Relaxed structures from a DFT study of interstitial H near the interface of orthorhombic Hf0.5Zr0.5O2(100) on amorphous SiO2

They can include metastable forms and reference structures, such as a clean host or a free molecule. Learned potentials proposed many of the starting structures, and made any amorphous part.

A periodic cell (HHf25O174Si37Zr25, charge +1), relaxed in r2SCAN:
262
Lattice="11.3069 0 0 0.0483 11.343 0 0 0 25.8547" pbc="T T T"
O 9.665 8.004 0
O 11.171 10.29 0.026
O 6.717 1.078 0.157
O 2.853 6.026 0.164
O 4.923 7.668 0.223
O 9.291 1.893 0.288
O 0.317 6.785 0.318
O 7.243 8.85 0.257
O 4.856 4.121 0.411
O 2.429 10.937 0.378
Zr 2.415 1.855 0.945
Zr 9.099 4.128 0.938
Hf 1.073 4.976 0.926
Hf 3.538 9.316 1.059
Zr 11.282 8.62 1.173
Zr 4.629 5.856 1.283
Zr 6.822 10.706 1.268
Hf 10.456 0.622 1.431
Hf 5.901 2.784 1.358
Hf 8.217 7.409 1.395
O 8.789 10.744 1.738
O 4.244 1.596 1.776
O 10.904 3.693 1.822
O 6.579 6.206 1.86
O 1.845 8.453 1.884
O 7.682 3.329 2.434
O 2.02 3.426 2.435
O 5.314 10.095 2.407
O 0.928 1.102 2.462
O 8.885 5.618 2.579
O 9.906 7.936 2.552
O 6.479 1.032 2.745
O 3.216 5.597 2.672
O 4.151 7.929 2.655
O 11.032 10.244 2.681
O 0.697 6.125 2.938
O 5.286 4.019 3.019
O 7.478 8.677 2.972
O 3.003 10.728 3.027
O 9.777 1.624 3.115
Zr 4.591 0.517 3.613
Zr 0.255 2.864 3.609
Zr 7.05 5.121 3.645
Zr 2.411 7.336 3.609
Zr 9.26 9.708 3.71
Hf 7.941 1.824 4.019
Hf 3.423 4.085 4.015
Hf 10.296 6.31 4.002
Hf 5.639 8.598 3.954
Hf 1.248 10.895 3.974
O 3.477 1.99 4.453
O 10.315 4.247 4.515
O 5.809 6.534 4.476
O 1.234 8.804 4.5
O 8.081 11.108 4.524
O 0.498 1.293 5.038
O 5.056 10.345 5.029
O 7.288 3.568 5.081
O 2.745 5.822 5.132
O 9.563 8.103 5.054
O 1.667 3.567 5.225
O 8.457 5.841 5.217
O 6.171 1.307 5.339
O 3.932 8.09 5.26
O 10.703 10.395 5.269
O 4.672 4.253 5.731
O 0.169 6.529 5.719
O 6.948 8.816 5.678
O 2.462 11.087 5.721
O 9.152 2.022 5.772
Zr 2.303 1.81 6.273
Zr 9.104 4.094 6.294
Zr 4.569 6.353 6.274
Zr 0.07 8.643 6.26
Zr 6.846 10.897 6.281
Hf 10.36 0.638 6.605
Hf 1.353 5.144 6.645
Hf 8.119 7.437 6.579
Hf 3.644 9.685 6.602
Hf 5.858 2.886 6.669
O 6.426 6.235 7.125
O 1.922 8.56 7.13
O 4.136 1.743 7.181
O 10.946 3.969 7.161
O 8.675 10.836 7.17
O 0.818 1.139 7.615
O 9.883 7.974 7.645
O 3.139 5.658 7.706
O 5.393 10.242 7.656
O 7.629 3.444 7.771
O 8.783 5.704 7.838
O 11.035 10.228 7.832
O 1.989 3.393 7.918
O 4.28 7.982 7.866
O 6.524 1.169 7.991
O 0.747 6.276 8.344
O 7.509 8.571 8.334
O 9.75 1.746 8.444
O 5.244 3.964 8.447
O 3.052 10.811 8.384
Zr 0.189 2.871 8.934
Zr 6.938 5.241 8.911
Zr 2.495 7.456 8.874
Zr 9.209 9.756 8.884
Zr 4.727 0.642 8.955
Hf 10.205 6.462 9.16
Hf 1.207 10.837 9.155
Hf 3.395 4.076 9.311
Hf 5.696 8.72 9.281
Hf 7.923 1.931 9.358
O 5.697 6.62 9.711
O 1.19 8.781 9.661
O 10.304 4.367 9.784
O 3.507 1.986 9.96
O 8.243 11.29 9.962
O 0.607 1.218 10.142
O 9.591 8.172 10.245
O 2.713 5.856 10.266
O 5.175 10.472 10.254
O 8.416 5.985 10.394
O 10.699 10.393 10.377
O 3.886 8.232 10.545
O 6.136 1.478 10.64
O 1.585 3.57 10.608
O 7.275 3.737 10.552
O 4.585 4.294 11.046
O 11.278 6.537 11.029
O 7.019 8.946 10.964
O 2.281 10.872 11.143
O 9.175 2.227 11.159
Zr 9.145 4.283 11.434
Zr 2.197 1.586 11.511
Zr 4.439 6.442 11.453
Zr 0.121 8.666 11.46
Hf 10.045 0.434 11.693
Zr 6.762 10.965 11.684
Hf 8.225 7.548 11.833
Hf 1.255 5.296 11.858
Hf 5.828 3.061 12.019
O 6.351 6.328 12.212
O 1.834 8.245 12.283
Hf 3.362 9.53 12.318
O 10.902 4.005 12.516
O 8.484 11.159 12.591
O 0.301 1.494 12.661
O 3.56 1.112 12.933
O 3.017 5.85 12.855
O 9.876 8.146 12.91
O 8.679 5.7 12.999
O 10.957 10.311 12.952
O 5.182 10.459 13.095
O 6.16 1.349 13.179
O 4.627 7.804 13.182
O 1.931 3.321 13.262
Si 0.325 2.903 13.433
O 7.3 8.288 13.523
O 4.58 3.509 13.598
O 7.4 3.711 13.649
Si 6.098 7.261 13.591
Si 4.844 0.58 13.79
O 0.798 5.889 13.779
Si 10.321 9.262 14.037
O 2.686 9.914 14.16
H 7.272 2.964 14.26
Si 7.833 5.244 14.308
Si 2.272 6.166 14.341
Si 3.197 3.566 14.39
O 6.495 6.102 14.704
O 0.305 8.727 14.829
O 11.075 2.762 14.891
O 9.191 9.599 15.141
O 2.889 4.931 15.192
O 2.55 7.493 15.191
Si 1.873 8.972 15.182
O 4.795 0.729 15.415
O 2.892 2.396 15.472
O 8.754 5.092 15.597
O 0.396 0.344 15.965
Si 11.098 1.814 16.203
Si 4.125 1.881 16.381
O 5.09 3.2 16.548
O 9.534 1.627 16.575
O 9.579 7.421 16.56
Si 9.224 9.006 16.669
O 1.793 9.593 16.694
Si 9.486 5.843 16.853
O 10.873 5.061 17.129
Si 0.573 10.555 17.149
O 0.582 2.659 17.327
O 7.524 3.101 17.301
O 10.456 9.784 17.393
O 7.794 9.197 17.451
Si 6.071 3.612 17.776
O 3.692 1.441 17.881
Si 8.725 2.19 17.855
Si 11.127 3.82 18.162
O 6.152 5.183 18.183
O 8.698 5.599 18.221
O 0.837 0.038 18.506
O 8.101 0.95 18.658
O 9.762 3.103 18.71
Si 7.078 8.951 18.92
O 5.596 2.759 19.06
Si 7.369 5.844 19.073
O 5.461 9.072 19.188
O 7.336 7.421 19.326
Si 4.273 1.874 19.356
O 0.708 4.295 19.392
O 1.269 6.896 19.69
O 7.778 10.002 19.93
Si 8.458 0.096 19.982
O 0.566 9.384 20.031
Si 0.328 10.965 19.97
O 4.717 0.549 20.139
O 10.079 11.258 20.093
O 3.312 2.693 20.39
Si 1.176 5.44 20.399
O 3.08 8.723 20.414
O 7.49 5.101 20.491
Si 1.54 8.241 20.562
Si 4.685 8.797 20.611
O 2.648 5.133 20.957
O 1.006 0.44 21.137
O 8 0.955 21.245
O 5.096 4.383 21.21
Si 3.585 3.931 21.439
O 5.199 7.446 21.352
Si 4.695 0.17 21.72
Si 6.584 4.638 21.744
O 0.179 5.529 21.675
O 5.058 9.941 21.701
O 1.045 7.962 22.087
O 7.212 3.277 22.318
O 3.273 0.441 22.378
Si 7.245 1.678 22.44
Si 1.7 0.666 22.561
O 5.763 1.052 22.551
Si 0.434 6.643 22.829
O 6.479 5.784 22.886
Si 5.45 7.039 22.903
O 3.395 3.683 23.036
O 1.401 2.149 23.142
O 4.065 6.709 23.654
O 10.379 6.791 23.679
O 6.156 8.245 23.748
O 1.23 10.938 23.673
O 8.098 1.391 23.791
O 1.591 6.233 23.866
Si 2.512 2.863 24.124
Si 2.804 6.966 24.668
O 3.305 1.744 24.965
O 2.63 8.495 25.172
Si 7.917 1.911 25.283
Si 10.17 6.456 25.265
Si 5.863 8.696 25.252
Si 1.127 11.119 25.258
O 1.865 3.6 25.475
O 10.666 4.803 25.511
O 7.423 3.414 25.64
O 5.191 10.121 25.637
O 0.581 1.245 25.784
O 8.623 5.911 25.815

A periodic cell (HHf25O174Si37Zr25, charge -1), relaxed in r2SCAN:
262
Lattice="11.3069 0 0 0.0483 11.343 0 0 0 25.8547" pbc="T T T"
O 11.193 10.265 0.009
O 6.734 1.061 0.135
O 2.863 6.018 0.144
O 4.924 7.66 0.218
O 7.251 8.843 0.242
O 9.312 1.881 0.273
O 0.336 6.783 0.297
O 4.876 4.122 0.364
O 2.445 10.935 0.376
Zr 9.11 4.12 0.931
Zr 2.414 1.843 0.952
Hf 1.087 4.982 0.953
Hf 3.55 9.325 1.099
Zr 11.295 8.606 1.177
Hf 5.901 2.78 1.331
Zr 4.636 5.839 1.281
Zr 6.837 10.698 1.272
Hf 10.469 0.605 1.424
Hf 8.224 7.399 1.387
O 8.803 10.734 1.713
O 4.25 1.591 1.756
O 10.917 3.68 1.801
O 6.59 6.195 1.825
O 1.856 8.44 1.876
O 0.943 1.08 2.444
O 7.683 3.313 2.391
O 2.02 3.406 2.424
O 5.323 10.076 2.4
O 9.913 7.92 2.543
O 3.19 5.578 2.638
O 8.889 5.608 2.557
O 6.48 1.019 2.714
O 4.155 7.91 2.654
O 11.039 10.231 2.669
O 0.693 6.114 2.907
O 7.485 8.669 2.946
O 5.279 4.034 2.961
O 3.015 10.704 2.999
O 9.789 1.614 3.081
Zr 4.608 0.506 3.62
Zr 0.259 2.847 3.611
Zr 7.056 5.113 3.632
Zr 2.421 7.322 3.624
Zr 9.276 9.686 3.718
Hf 7.95 1.807 3.995
Hf 3.423 4.076 4.005
Hf 10.302 6.294 4.003
Hf 5.653 8.582 3.959
Hf 1.262 10.872 3.977
O 3.492 1.982 4.426
O 5.818 6.524 4.435
O 10.323 4.232 4.47
O 1.243 8.786 4.484
O 8.086 11.091 4.49
O 0.509 1.273 5.015
O 7.29 3.544 5.01
O 9.567 8.082 5.043
O 5.061 10.33 5.02
O 2.747 5.806 5.107
O 1.679 3.55 5.21
O 8.47 5.817 5.199
O 6.172 1.284 5.291
O 3.941 8.074 5.253
O 10.721 10.367 5.253
O 6.964 8.802 5.65
O 9.17 1.997 5.714
O 4.684 4.248 5.674
O 0.187 6.512 5.689
O 2.483 11.074 5.693
Zr 2.307 1.801 6.289
Zr 9.106 4.066 6.282
Zr 4.567 6.339 6.283
Zr 0.07 8.618 6.279
Zr 6.856 10.885 6.279
Hf 10.372 0.621 6.602
Hf 5.851 2.869 6.632
Hf 8.119 7.415 6.587
Hf 3.651 9.675 6.616
Hf 1.361 5.127 6.658
O 10.957 3.956 7.106
O 6.421 6.228 7.072
O 1.926 8.55 7.116
O 8.688 10.806 7.138
O 4.139 1.714 7.158
O 0.846 1.103 7.589
O 7.62 3.414 7.636
O 9.892 7.931 7.634
O 5.411 10.224 7.648
O 3.14 5.66 7.686
O 8.761 5.682 7.834
O 11.04 10.205 7.821
O 6.532 1.144 7.929
O 1.991 3.396 7.927
O 4.278 7.973 7.856
O 0.735 6.264 8.326
O 7.508 8.548 8.299
O 9.779 1.73 8.351
O 5.215 3.959 8.356
O 3.069 10.8 8.369
Zr 6.936 5.202 8.9
Zr 2.5 7.435 8.886
Zr 9.215 9.711 8.884
Zr 4.77 0.634 8.967
Zr 0.159 2.892 8.951
Hf 10.194 6.37 9.199
Hf 1.222 10.833 9.15
Hf 7.956 1.903 9.303
Hf 5.703 8.697 9.287
Hf 3.439 4.044 9.357
O 10.284 4.332 9.719
O 5.711 6.619 9.692
O 1.208 8.774 9.653
O 8.268 11.233 9.919
O 3.536 1.974 9.955
O 0.618 1.217 10.123
O 7.271 3.65 10.223
O 9.58 8.13 10.247
O 2.709 5.827 10.255
O 5.161 10.451 10.254
O 10.717 10.367 10.361
O 8.365 5.958 10.454
O 3.874 8.211 10.531
O 6.217 1.425 10.592
O 1.615 3.544 10.633
O 7.04 8.929 10.916
O 9.221 2.162 11.038
O 4.71 4.359 11.009
O 11.326 6.545 11.001
O 2.283 10.872 11.11
Zr 4.444 6.418 11.45
Zr 0.115 8.649 11.445
Zr 2.211 1.578 11.513
Zr 8.921 4.224 11.566
Hf 10.04 0.425 11.658
Zr 6.764 10.972 11.675
Hf 1.216 5.257 11.853
Hf 8.2 7.532 11.851
Hf 6.063 3.104 12.051
O 6.326 6.436 12.263
O 1.815 8.278 12.305
Hf 3.352 9.55 12.341
O 10.849 3.99 12.496
O 8.492 11.151 12.571
O 0.285 1.468 12.654
O 2.988 5.854 12.839
O 9.876 8.086 12.928
O 10.94 10.269 12.948
O 3.464 1.015 12.998
O 6.152 1.324 13.115
O 8.539 5.641 13.147
O 5.177 10.461 13.097
O 4.563 7.875 13.177
O 1.889 3.303 13.268
Si 0.277 2.892 13.4
O 7.266 8.435 13.469
O 4.54 3.46 13.592
Si 6.056 7.42 13.601
Si 4.84 0.602 13.758
O 0.771 5.883 13.772
Si 10.31 9.224 14.031
O 6.971 3.855 14.227
O 2.672 9.905 14.197
Si 2.248 6.158 14.323
Si 3.17 3.552 14.367
Si 7.656 5.334 14.479
H 6.211 3.648 14.803
O 6.412 6.374 14.814
O 11.057 2.765 14.877
O 0.283 8.722 14.868
O 2.861 4.922 15.174
O 2.519 7.471 15.207
Si 1.856 8.954 15.195
O 9.183 9.554 15.154
O 4.833 0.772 15.397
O 2.897 2.42 15.511
O 8.629 5.301 15.757
O 0.463 0.371 15.956
Si 11.13 1.829 16.182
Si 4.16 1.909 16.363
O 9.582 1.6 16.596
O 5.145 3.227 16.564
Si 9.247 9.053 16.705
O 1.779 9.577 16.718
O 9.679 7.493 16.756
Si 9.503 5.911 16.957
O 10.871 5.062 17.131
Si 0.596 10.592 17.145
O 0.612 2.68 17.306
O 7.579 3.113 17.348
O 10.442 9.905 17.404
O 7.803 9.236 17.48
Si 6.128 3.625 17.8
O 3.748 1.463 17.876
Si 8.77 2.175 17.859
Si 11.149 3.821 18.151
O 6.231 5.195 18.212
O 8.805 5.63 18.378
O 0.863 0.073 18.511
O 8.13 0.934 18.655
O 9.809 3.076 18.728
Si 7.089 8.971 18.938
O 5.63 2.784 19.083
Si 7.42 5.862 19.134
O 5.468 9.085 19.197
Si 4.306 1.891 19.353
O 0.735 4.295 19.383
O 7.346 7.444 19.354
O 1.28 6.897 19.68
Si 8.476 0.103 19.99
O 0.591 9.394 19.998
O 7.777 10.018 19.966
Si 0.347 10.976 19.962
O 4.748 0.565 20.14
O 10.095 11.25 20.119
O 3.336 2.703 20.385
Si 1.188 5.442 20.39
O 3.09 8.711 20.419
Si 1.543 8.243 20.55
O 7.501 5.131 20.56
Si 4.694 8.796 20.616
O 2.66 5.14 20.952
O 1.024 0.436 21.139
O 8.019 0.997 21.231
O 5.103 4.394 21.232
Si 3.591 3.936 21.446
O 5.219 7.45 21.355
Si 4.71 0.178 21.718
O 0.188 5.532 21.663
O 5.052 9.946 21.703
Si 6.582 4.647 21.791
O 1.02 7.975 22.065
O 3.29 0.467 22.366
Si 7.264 1.681 22.448
O 7.206 3.282 22.356
Si 1.714 0.672 22.565
O 5.789 1.039 22.555
Si 0.435 6.649 22.821
O 6.468 5.79 22.929
Si 5.448 7.053 22.916
O 3.388 3.684 23.037
O 1.402 2.153 23.138
O 4.054 6.729 23.639
O 10.379 6.785 23.667
O 6.15 8.266 23.746
O 1.259 10.93 23.665
O 8.129 1.374 23.782
O 1.601 6.253 23.843
Si 2.511 2.862 24.135
Si 2.803 6.981 24.673
O 3.308 1.734 24.952
O 2.631 8.506 25.17
Si 7.938 1.896 25.277
Si 10.183 6.448 25.26
Si 5.86 8.697 25.261
Si 1.148 11.102 25.255
O 1.871 3.594 25.481
O 10.684 4.803 25.504
O 7.442 3.401 25.607
O 5.193 10.122 25.643
O 0.589 1.228 25.765
O 8.635 5.9 25.795
O 9.677 7.993 25.846

A periodic cell (HHf25O174Si37Zr25, charge +1), relaxed in HSE06:
262
Lattice="11.3069 0 0 0.0483 11.343 0 0 0 25.8547" pbc="T T T"
O 9.675 7.993 0.028
O 11.187 10.268 0.065
O 6.733 1.078 0.188
O 2.864 6.013 0.168
O 4.939 7.664 0.245
O 9.3 1.901 0.301
O 0.33 6.789 0.33
O 7.253 8.856 0.272
O 4.885 4.144 0.428
O 2.438 10.935 0.385
Zr 2.404 1.842 0.961
Zr 9.104 4.133 0.963
Hf 1.079 4.981 0.955
Hf 3.545 9.306 1.062
Zr 11.282 8.602 1.206
Zr 4.633 5.857 1.301
Zr 6.822 10.702 1.286
Hf 10.451 0.612 1.446
Hf 5.904 2.792 1.377
Hf 8.215 7.406 1.412
O 4.232 1.624 1.796
O 8.779 10.756 1.766
O 10.899 3.725 1.86
O 6.573 6.217 1.889
O 1.845 8.471 1.904
O 7.678 3.34 2.448
O 5.313 10.103 2.417
O 0.919 1.103 2.47
O 2.007 3.418 2.459
O 8.875 5.623 2.603
O 9.896 7.941 2.571
O 3.203 5.599 2.672
O 4.144 7.934 2.672
O 11.019 10.24 2.702
O 6.468 1.036 2.76
O 5.286 4.047 3.027
O 0.699 6.164 2.95
O 7.48 8.699 2.978
O 3.006 10.758 3.039
O 9.784 1.642 3.119
Zr 4.583 0.521 3.616
Zr 0.248 2.86 3.62
Zr 2.41 7.337 3.617
Zr 7.045 5.128 3.659
Zr 9.255 9.707 3.725
Hf 7.942 1.828 4.028
Hf 3.421 4.089 4.024
Hf 10.296 6.313 4.021
Hf 5.641 8.604 3.966
Hf 1.248 10.893 3.985
O 3.503 2.003 4.477
O 10.341 4.26 4.539
O 5.825 6.548 4.495
O 1.257 8.81 4.522
O 8.104 11.12 4.545
O 0.509 1.294 5.037
O 5.065 10.357 5.032
O 7.298 3.576 5.076
O 2.751 5.83 5.134
O 9.572 8.108 5.065
O 1.678 3.563 5.249
O 8.467 5.842 5.232
O 3.947 8.092 5.278
O 10.714 10.389 5.281
O 6.195 1.311 5.355
O 4.683 4.279 5.734
O 0.181 6.548 5.729
O 6.968 8.84 5.68
O 2.473 11.106 5.723
O 9.174 2.045 5.768
Zr 2.306 1.81 6.28
Zr 9.108 4.099 6.295
Zr 4.565 6.357 6.283
Zr 0.076 8.643 6.268
Zr 6.853 10.9 6.284
Hf 10.368 0.645 6.602
Hf 8.122 7.446 6.588
Hf 3.645 9.691 6.607
Hf 5.856 2.894 6.667
Hf 1.357 5.153 6.66
O 6.418 6.268 7.131
O 4.13 1.772 7.192
O 10.941 4.005 7.187
O 1.916 8.583 7.152
O 8.674 10.862 7.192
O 0.82 1.159 7.6
O 5.396 10.252 7.645
O 7.622 3.458 7.736
O 3.137 5.681 7.709
O 9.887 7.985 7.651
O 8.771 5.715 7.843
O 11.04 10.241 7.835
O 4.263 8.003 7.884
O 6.516 1.179 7.991
O 1.983 3.421 7.959
O 7.518 8.592 8.345
O 9.775 1.777 8.431
O 0.753 6.302 8.354
O 3.063 10.845 8.377
O 5.243 3.988 8.457
Zr 4.726 0.648 8.941
Zr 0.174 2.904 8.949
Zr 6.936 5.254 8.895
Zr 2.49 7.461 8.883
Zr 9.229 9.761 8.88
Hf 1.215 10.854 9.149
Hf 10.202 6.447 9.177
Hf 7.946 1.934 9.328
Hf 3.41 4.066 9.342
Hf 5.7 8.722 9.283
O 5.679 6.611 9.705
O 1.231 8.816 9.688
O 10.306 4.378 9.83
O 3.538 2.001 9.969
O 8.306 11.3 9.982
O 0.647 1.243 10.109
O 9.594 8.184 10.243
O 5.197 10.49 10.222
O 2.734 5.854 10.28
O 7.284 3.722 10.427
O 8.403 5.994 10.404
O 10.722 10.409 10.372
O 6.203 1.466 10.628
O 3.891 8.226 10.562
O 1.607 3.577 10.653
O 11.304 6.583 11.012
O 7.004 8.98 10.982
O 9.149 2.245 11.151
O 4.607 4.281 11.15
O 2.345 10.926 11.175
Zr 2.194 1.615 11.503
Zr 9.054 4.309 11.489
Zr 4.44 6.439 11.456
Zr 0.104 8.692 11.456
Hf 9.981 0.442 11.671
Zr 6.739 10.979 11.68
Hf 8.226 7.583 11.843
Hf 1.23 5.318 11.865
Hf 5.965 3.046 11.973
O 6.365 6.42 12.155
O 1.798 8.263 12.298
Hf 3.342 9.504 12.321
O 10.861 4.037 12.519
O 0.287 1.527 12.601
O 8.445 11.15 12.593
O 3.003 5.856 12.891
O 9.868 8.228 12.893
O 10.943 10.37 12.945
O 3.571 1.362 12.977
O 8.765 5.833 12.992
O 5.088 10.546 13.051
O 6.131 1.38 13.165
O 7.411 3.85 13.214
O 4.615 7.806 13.181
O 1.862 3.361 13.335
Si 0.249 2.903 13.417
Si 6.089 7.266 13.573
O 7.289 8.283 13.577
Si 4.806 0.659 13.776
O 0.757 5.948 13.756
O 4.544 3.668 13.875
Si 10.307 9.328 14.032
Si 7.796 5.18 14.133
O 2.674 9.951 14.159
Si 2.214 6.219 14.34
H 5.055 4.305 14.402
Si 3.003 3.588 14.528
O 6.403 5.985 14.582
O 0.287 8.785 14.823
O 10.984 2.701 14.859
O 9.177 9.64 15.142
O 2.52 7.538 15.185
Si 1.851 9.023 15.18
O 2.742 4.981 15.269
O 4.736 0.772 15.404
O 8.64 5.035 15.491
O 2.792 2.393 15.569
O 0.294 0.329 15.99
Si 10.994 1.8 16.204
Si 4.07 1.869 16.422
O 9.478 7.388 16.453
O 9.442 1.625 16.594
O 4.991 3.216 16.589
Si 9.183 8.978 16.64
Si 9.361 5.808 16.738
O 1.767 9.629 16.694
O 10.752 5.045 17.056
Si 0.51 10.537 17.162
O 0.483 2.671 17.304
O 7.433 3.09 17.345
O 7.763 9.174 17.444
O 10.429 9.704 17.398
Si 5.992 3.616 17.806
O 3.665 1.398 17.913
Si 8.649 2.196 17.877
Si 11.032 3.845 18.125
O 8.575 5.598 18.114
O 6.049 5.189 18.19
O 0.764 0.029 18.515
O 8.069 0.955 18.709
O 9.685 3.13 18.706
Si 7.055 8.94 18.917
Si 7.3 5.839 19.039
O 5.524 2.764 19.087
O 5.443 9.075 19.204
O 0.62 4.352 19.338
O 7.297 7.408 19.324
Si 4.228 1.853 19.389
O 1.255 6.907 19.696
O 7.768 9.98 19.923
Si 8.432 0.077 20.011
O 0.558 9.386 20.049
Si 0.296 10.959 19.993
O 10.05 11.242 20.136
O 4.693 0.543 20.175
O 3.265 2.664 20.418
O 7.433 5.076 20.446
Si 1.132 5.446 20.38
O 3.069 8.716 20.43
Si 1.529 8.241 20.575
Si 4.671 8.798 20.628
O 2.599 5.096 20.918
O 0.982 0.431 21.157
O 5.047 4.372 21.244
O 7.964 0.9 21.291
Si 3.534 3.916 21.449
O 5.186 7.453 21.371
Si 6.553 4.624 21.722
O 0.164 5.536 21.677
O 5.035 9.938 21.723
Si 4.67 0.164 21.753
O 1.027 7.961 22.094
O 7.187 3.261 22.283
O 3.245 0.43 22.404
Si 7.218 1.668 22.458
Si 1.672 0.649 22.584
O 5.735 1.047 22.584
Si 0.431 6.641 22.838
O 6.483 5.777 22.859
Si 5.457 7.032 22.912
O 3.321 3.682 23.042
O 1.363 2.123 23.177
O 4.082 6.697 23.675
O 10.385 6.777 23.702
O 1.212 10.917 23.695
O 8.077 1.415 23.81
O 6.168 8.226 23.768
O 1.601 6.245 23.863
Si 2.472 2.852 24.146
Si 2.816 6.956 24.677
O 3.284 1.75 24.985
O 2.656 8.481 25.186
Si 7.922 1.917 25.308
Si 10.179 6.452 25.289
Si 5.875 8.688 25.268
Si 1.128 11.103 25.279
O 1.844 3.583 25.508
O 10.669 4.808 25.548
O 7.432 3.416 25.673
O 5.206 10.112 25.654
O 0.577 1.224 25.805
O 8.634 5.906 25.846
